First-principles data

Compound; Symmetry; Functional; net magnetization [μB per atom]
orthorhombic Ti5FeSn3; Pbcm; DFT-r2SCAN; 0.00
tetragonal Lu2FeGa8; P4/mmm; DFT-r2SCAN; 0.00